compound & symmetry & functional & result \\
\hline
Ni$_3$IrGa & P2$_1$/c, monoclinic & r2SCAN meta-GGA & states at Fermi level with spin-orbit coupling 0.82 per eV per atom \\
Sr3SiP4 & Pnma & r2SCAN meta-GGA & energy above hull 60 meV/atom; cohesive energy 3.98 eV/atom; density 3.50 g/cm³ \\
Mg$_8$Ir$_2$Cu & C2/m, monoclinic & r2SCAN meta-GGA & width of hyperbolic range 0.00 eV; mean interband ε2 from 800 to 2500 nm 42 \\
Hf$_2$ZrRu$_5$B$_2$ & P4/mbm, tetragonal & r2SCAN meta-GGA & unscreened plasma energy of free electrons 3.45 eV; least unscreened plasma energy over polarisations 3.12 eV; lowest plasmon 14.80 eV; sunlight absorbed by an opaque piece 48 %; daylight through a 10 nm film 19 %; width of hyperbolic range 0.00 eV \\
Mn$_{13}$Al$_4$Sb$_2$Si$_2$O$_{28}$ & C2/m, monoclinic & r2SCAN+U & nearest neighbours (Si–O) 1.62 Å; nearest neighbours (Al–O) 1.75 Å; nearest neighbours (Sb–O) 1.98 Å; nearest neighbours (Mn–O) 2.02 Å \\
NiPdTaTe$_3$ & P2$_1$/m, monoclinic & r2SCAN+rVV10 & permittivity at 633 nm (ε1) 9.9; permittivity at 633 nm (ε2) 12 \\
KLiY2Cl8 & P2/m & r2SCAN+rVV10 & electron mass (along b) 0.71 m_e; electron mass (at 8° from a) 11 m_e; electron mass (at 8° from the normal to the ab plane) 48 m_e \\
La4GeBiSe2 & P2/m & r2SCAN+rVV10 & colour CIELAB (L*) 63; colour CIELAB (a*) -1; colour CIELAB (b*) -3; colour CIELAB (C*) 3 \\
Sr$_2$La$_4$Bi$_3$N$_2$ & I4/mmm, tetragonal & r2SCAN+rVV10 & field gradient Vzz (Sr) -7.35 ×10²¹ V/m²; field gradient's asymmetry (Sr) 0.00; quadrupole coupling size (Sr) 54.2 MHz; highest NQR line (Sr) 9.03 MHz; field gradient Vzz (La) -26.5 ×10²¹ V/m²; field gradient's asymmetry (La) 0.37 \\
GeH$_3$SBr$_3$ & Pc, monoclinic & r2SCAN+rVV10 & electrons per atom (filled shells, Ge 4s) 1.9; band centre from the valence band top (filled shells, Ge 4s) -6.97 eV; electrons per atom (filled shells, Ge 4p) 1.8; electrons per atom (filled shells, H 1s) 0.6; band centre from the valence band top (filled shells, H 1s) -7.96 eV; electrons per atom (filled shells, S 3p) 4.0 \\
C$_{15}$H$_{11}$IO$_2$S & P$\bar{1}$, triclinic & HSE06 hybrid DFT & calculated band gap 3.45 eV \\
inverse weberite MnGaF$_5$·2H$_2$O & - & r2SCAN+U & elastic constant (C44) 32.0 GPa; elastic constant (C55) 31.8 GPa; elastic constant (C66) 37.8 GPa \\